Computed values

Li2 Nb1 O6 Ta1 in R-3, no. 148 by WC (remark: doubtful: the cell and its end members may not have kept one structure) -> enthalpy of mixing ΔH_mix from the R-3c end members LiNbO3 and LiTaO3 -2.061 meV per atom